Simulation summary

PBEsol run on Al6IrRuFe4 in I4/mmm, no. 139 finished: Poisson's ratio (Hill) = 0.254, longitudinal sound velocity vl (polycrystalline) = 6.756 km s⁻¹, aggregate shear-wave velocity VS = 3.881 km s⁻¹, ΘD (elastic) = 558.3 K